monoclinic Al2 Ca3 P4 (space group No. 15) by r2SCAN + SOC => number density of carriers of each sign without doping at 900 K 4.6e+15 per cm³
orthorhombic Hg1 Mg3 O4 (space group No. 65) by r2SCAN + SOC (remark: The undoped crystal's own electrons and holes change the coefficient by 10 μV/K or more up to 10¹⁸ per cm³ at 900 K, and the second set's often at heavier doping and lower temperature too. Those values hang on the gap, and on giving electrons and holes the same relaxation time. r2SCAN usually makes a gap too narrow. HSE06 gives these bands a gap of 2.09 eV) => number density of carriers of each sign without doping at 900 K 5.1e+16 per cm³
FeAs4 (space group C2/m) by HSE06 + SOC => number density of carriers of each sign without doping at 600 K 4.9e+16 per cm³, number density of carriers of each sign without doping at 900 K 9.4e+17 per cm³
Ba6Hf5S16 (space group I4/mmm) by HSE06 + SOC => number density of carriers of each sign without doping at 900 K 3e+16 per cm³
tetragonal Br2 O1 Rb4 (space group No. 139) by HSE06 + SOC => number density of carriers of each sign without doping at 900 K 3.5e+15 per cm³
rhombohedral Pt2 S3 (space group No. 166) by r2SCAN + SOC (remark: The undoped crystal's own electrons and holes change the coefficient by 10 μV/K or more up to 10²¹ per cm³ at 300 K, up to 10²¹ at 600 K and up to 10²¹ at 900 K, and the second set's often at heavier doping and lower temperature too. Those values hang on the overlap, and on giving electrons and holes the same relaxation time. r2SCAN can close a real gap. HSE06 gives these bands no gap) => number density of carriers of each sign without doping at room temperature 4.7e+21 per cm³, number density of carriers of each sign without doping at 600 K 4.7e+21 per cm³, number density of carriers of each sign without doping at 900 K 4.7e+21 per cm³
monoclinic Ge7 Si9 (space group No. 6) by HSE06 + SOC => number density of carriers of each sign without doping at 600 K 4.1e+15 per cm³, number density of carriers of each sign without doping at 900 K 1.9e+17 per cm³
GaGeAsSe (space group P3m1) by HSE06 + SOC => number density of carriers of each sign without doping at 600 K 9.6e+14 per cm³, number density of carriers of each sign without doping at 900 K 7e+16 per cm³